Computed values

r²SCAN gives ScZnIn in P63/mmc an electrons per atom (filled shells, Sc 3d) of 2.0, a band centre from the Fermi level (filled shells, Sc 3d) of -1.57 eV, an electrons per atom (filled shells, Zn 3d) of 9.9, a band centre from the Fermi level (filled shells, Zn 3d) of -7.57 eV, an electrons per atom (filled shells, In 5s) of 1.3 and a band centre from the Fermi level (filled shells, In 5s) of -6.20 eV.
r²SCAN gives LaAlV2O8 in P-3m1 an electrons per atom (filled shells, La 5d) of 1.0, a band centre from the valence band top (filled shells, La 5d) of -2.80 eV, an electrons per atom (filled shells, La 4f) of 0.2, a band centre from the valence band top (filled shells, La 4f) of -1.68 eV, an electrons per atom (filled shells, Al 3p) of 0.6 and a band centre from the valence band top (filled shells, Al 3p) of -4.30 eV.
r²SCAN predicts that SrGe(BO3)2 in R-3 has an electrons per atom (filled shells, O 2p) of 5.0 and a band centre from the valence band top (filled shells, O 2p) of -2.50 eV.
r²SCAN predicts that Ga3Sc4 in R-3 has an electrons per atom (filled shells, Sc 3d) of 1.9, a band centre from the Fermi level (filled shells, Sc 3d) of -1.52 eV, an electrons per atom (filled shells, Ga 4s) of 1.2, a band centre from the Fermi level (filled shells, Ga 4s) of -6.47 eV, an electrons per atom (filled shells, Ga 4p) of 2.5 and a band centre from the Fermi level (filled shells, Ga 4p) of -2.13 eV.
r²SCAN predicts that Ga5PdRu4 in P4/mmm has an electrons per atom (filled shells, Ru 4d) of 7.5, a band centre from the Fermi level (filled shells, Ru 4d) of -2.11 eV, an electrons per atom (filled shells, Pd 4d) of 9.3, a band centre from the Fermi level (filled shells, Pd 4d) of -3.72 eV, an electrons per atom (filled shells, Ga 4s) of 0.9 and a band centre from the Fermi level (filled shells, Ga 4s) of -7.61 eV.
r²SCAN predicts that AgCuNi2Sc4 in R-3m has an electrons per atom (filled shells, Sc 3d) of 1.9, a band centre from the Fermi level (filled shells, Sc 3d) of -1.95 eV, an electrons per atom (filled shells, Ni 3d) of 8.9, a band centre from the Fermi level (filled shells, Ni 3d) of -1.95 eV, an electrons per atom (filled shells, Cu 3d) of 9.7 and a band centre from the Fermi level (filled shells, Cu 3d) of -3.51 eV.
r2SCAN+rVV10 predicts that C10H13Cl3S2Se in P-1 has an electrons per atom (filled shells, C 2p) of 3.1, an electrons per atom (filled shells, H 1s) of 0.6, a band centre from the valence band top (filled shells, H 1s) of -6.11 eV, an electrons per atom (filled shells, Se 4p) of 3.7, an electrons per atom (filled shells, S 3p) of 3.8 and an electrons per atom (filled shells, Cl 3p) of 5.4.
r2SCAN+U predicts that Ni2GdO4 in C2/c has an electrons per atom (filled shells, O 2p) of 5.0 and a band centre from the valence band top (filled shells, O 2p) of -2.95 eV.
r2SCAN+rVV10 predicts that C15H12N2O2 in P-1 has an electrons per atom (filled shells, C 2p) of 2.8, a band centre from the valence band top (filled shells, C 2p) of -4.51 eV, an electrons per atom (filled shells, H 1s) of 0.7, a band centre from the valence band top (filled shells, H 1s) of -5.12 eV, an electrons per atom (filled shells, O 2p) of 4.6 and a band centre from the valence band top (filled shells, O 2p) of -3.08 eV.
r²SCAN gives MgAs4 in P21/c an electrons per atom (filled shells, As 4s) of 1.7, a band centre from the valence band top (filled shells, As 4s) of -10.93 eV, an electrons per atom (filled shells, As 4p) of 3.5 and a band centre from the valence band top (filled shells, As 4p) of -3.29 eV.
r2SCAN+rVV10 gives K3GdAs2S8 in C2/c an electrons per atom (filled shells, K 3p) of 6.0, a band centre from the valence band top (filled shells, K 3p) of -12.86 eV, an electrons per atom (filled shells, Gd 5d) of 1.8, an electrons per atom (filled shells, Gd 4f) of 7.1, a band centre from the valence band top (filled shells, Gd 4f) of -4.33 eV and an electrons per atom (filled shells, As 4s) of 1.4.
r2SCAN+rVV10 predicts that C20H32CoN6O12 in P-1 has an electrons per atom (filled shells, C 2p) of 2.6, a band centre from the valence band top (filled shells, C 2p) of -5.96 eV, an electrons per atom (filled shells, O 2p) of 4.7 and a band centre from the valence band top (filled shells, O 2p) of -4.78 eV.
r²SCAN gives IrLi6RbO6 in R-3m an electrons per atom (filled shells, Rb 4p) of 5.9, a band centre from the valence band top (filled shells, Rb 4p) of -11.28 eV, an electrons per atom (filled shells, Ir 5d) of 6.4, a band centre from the valence band top (filled shells, Ir 5d) of -4.43 eV, an electrons per atom (filled shells, O 2p) of 5.2 and a band centre from the valence band top (filled shells, O 2p) of -3.32 eV.
r2SCAN+U predicts that Ni2CoFe3P6O24 in R3 has an electrons per atom (filled shells, Ni 3d) of 8.1, a band centre from the Fermi level (filled shells, Ni 3d) of -2.77 eV, an electrons per atom (filled shells, Co 3d) of 6.7, a band centre from the Fermi level (filled shells, Co 3d) of -4.70 eV, an electrons per atom (filled shells, Fe 3d) of 5.6 and a band centre from the Fermi level (filled shells, Fe 3d) of -5.72 eV.
r²SCAN predicts that GaInPt in P-62m has an electrons per atom (filled shells, Pt 5d) of 9.0, a band centre from the Fermi level (filled shells, Pt 5d) of -3.96 eV, an electrons per atom (filled shells, In 5s) of 1.1, a band centre from the Fermi level (filled shells, In 5s) of -5.91 eV, an electrons per atom (filled shells, In 5p) of 1.9 and a band centre from the Fermi level (filled shells, In 5p) of -4.48 eV.
r²SCAN predicts that Ru2La2Si2B in C2/m has an electrons per atom (filled shells, Si 3p) of 2.7, a band centre from the Fermi level (filled shells, Si 3p) of -2.88 eV, an electrons per atom (filled shells, B 2p) of 2.2 and a band centre from the Fermi level (filled shells, B 2p) of -2.82 eV.
r²SCAN predicts that Al12IrY4 in Im-3m has an electrons per atom (filled shells, Y 4d) of 2.5, a band centre from the Fermi level (filled shells, Y 4d) of -2.37 eV, an electrons per atom (filled shells, Ir 5d) of 8.2, a band centre from the Fermi level (filled shells, Ir 5d) of -3.22 eV, an electrons per atom (filled shells, Al 3p) of 2.1 and a band centre from the Fermi level (filled shells, Al 3p) of -3.20 eV.
r²SCAN predicts that SnZr2Th in Cmcm has an electrons per atom (filled shells, Th 6d) of 2.9, a band centre from the Fermi level (filled shells, Th 6d) of -1.45 eV, an electrons per atom (filled shells, Th 5f) of 0.3, a band centre from the Fermi level (filled shells, Th 5f) of -1.20 eV, an electrons per atom (filled shells, Zr 4d) of 3.0 and a band centre from the Fermi level (filled shells, Zr 4d) of -1.28 eV.
r2SCAN+rVV10 gives NbCuK2S4 in Fddd an electrons per atom (filled shells, K 3p) of 6.0, a band centre from the valence band top (filled shells, K 3p) of -13.91 eV, an electrons per atom (filled shells, Cu 3d) of 9.6, a band centre from the valence band top (filled shells, Cu 3d) of -2.34 eV, an electrons per atom (filled shells, Nb 4d) of 4.0 and an electrons per atom (filled shells, S 3p) of 4.8.
r²SCAN gives Ti8CN2 in C2/m an electrons per atom (filled shells, Ti 3d) of 2.8, a band centre from the Fermi level (filled shells, Ti 3d) of -1.57 eV, an electrons per atom (filled shells, C 2p) of 3.4, a band centre from the Fermi level (filled shells, C 2p) of -3.40 eV, an electrons per atom (filled shells, N 2p) of 4.2 and a band centre from the Fermi level (filled shells, N 2p) of -4.94 eV.
r2SCAN+U gives Mn2MgCuBa2F14 in P-1 an electrons per atom (filled shells, Ba 5p) of 6.0, a band centre from the valence band top (filled shells, Ba 5p) of -10.45 eV, an electrons per atom (filled shells, Cu 3d) of 9.1, a band centre from the valence band top (filled shells, Cu 3d) of -3.34 eV, an electrons per atom (filled shells, Mn 3d) of 4.8 and a band centre from the valence band top (filled shells, Mn 3d) of -3.77 eV.
r²SCAN predicts that Rh2LaB2N in I4/mmm has an electrons per atom (filled shells, B 2p) of 2.1, a band centre from the Fermi level (filled shells, B 2p) of -4.96 eV, an electrons per atom (filled shells, N 2p) of 4.1 and a band centre from the Fermi level (filled shells, N 2p) of -5.86 eV.
r2SCAN+rVV10 gives C15H13HgNOS2 in Cc an electrons per atom (filled shells, N 2p) of 3.5, a band centre from the valence band top (filled shells, N 2p) of -4.38 eV, an electrons per atom (filled shells, H 1s) of 0.7, a band centre from the valence band top (filled shells, H 1s) of -6.21 eV, an electrons per atom (filled shells, Hg 5d) of 9.8 and a band centre from the valence band top (filled shells, Hg 5d) of -6.14 eV.
r²SCAN predicts that Ga4Mn2Ti in I4/mmm has an electrons per atom (filled shells, Ga 4p) of 2.4 and a band centre from the Fermi level (filled shells, Ga 4p) of -4.02 eV.
r²SCAN predicts that Ru2SrBa3O9 in P-3m1 has an electrons per atom (filled shells, Ba 5p) of 5.9, a band centre from the valence band top (filled shells, Ba 5p) of -11.44 eV, an electrons per atom (filled shells, Ru 4d) of 5.6, a band centre from the valence band top (filled shells, Ru 4d) of -4.19 eV, an electrons per atom (filled shells, O 2p) of 5.1 and a band centre from the valence band top (filled shells, O 2p) of -2.61 eV.
r²SCAN gives RbK2Gd(AsO4)2 in P-3m1 an electrons per atom (filled shells, Gd 4f) of 7.1, a band centre from the valence band top (filled shells, Gd 4f) of -2.31 eV, an electrons per atom (filled shells, As 4s) of 0.5, a band centre from the valence band top (filled shells, As 4s) of -7.84 eV, an electrons per atom (filled shells, As 4p) of 1.2 and a band centre from the valence band top (filled shells, As 4p) of -4.31 eV.
r2SCAN+rVV10 predicts that C7H8ClN3O4 in Cc has an electrons per atom (filled shells, C 2p) of 2.5, a band centre from the valence band top (filled shells, C 2p) of -5.53 eV, an electrons per atom (filled shells, H 1s) of 0.6, a band centre from the valence band top (filled shells, H 1s) of -6.58 eV, an electrons per atom (filled shells, O 2p) of 4.5 and a band centre from the valence band top (filled shells, O 2p) of -3.77 eV.
r²SCAN gives Pt3PdTa in C2/c an electrons per atom (filled shells, Ta 5d) of 3.7, a band centre from the Fermi level (filled shells, Ta 5d) of -3.46 eV, an electrons per atom (filled shells, Pd 4d) of 9.2, a band centre from the Fermi level (filled shells, Pd 4d) of -3.32 eV, an electrons per atom (filled shells, Pt 5d) of 8.9 and a band centre from the Fermi level (filled shells, Pt 5d) of -3.60 eV.
r²SCAN gives In3CuPd4 in P4/mmm an electrons per atom (filled shells, In 5p) of 2.1 and a band centre from the Fermi level (filled shells, In 5p) of -3.93 eV.
r²SCAN gives TiAlLa3S7 in P6_3 an electrons per atom (filled shells, S 3p) of 4.7 and a band centre from the valence band top (filled shells, S 3p) of -3.75 eV.
r²SCAN predicts that Zn2GeSiN4 in P2_1 has an electrons per atom (filled shells, Si 3p) of 1.1, a band centre from the valence band top (filled shells, Si 3p) of -4.66 eV, an electrons per atom (filled shells, N 2p) of 4.6 and a band centre from the valence band top (filled shells, N 2p) of -3.03 eV.
r²SCAN predicts that Ac2LaRb3O6 in C2/m has an electrons per atom (filled shells, Rb 4p) of 5.9, a band centre from the valence band top (filled shells, Rb 4p) of -10.26 eV, an electrons per atom (filled shells, La 5d) of 1.2, a band centre from the valence band top (filled shells, La 5d) of -1.45 eV, an electrons per atom (filled shells, La 4f) of 0.2 and a band centre from the valence band top (filled shells, La 4f) of -0.68 eV.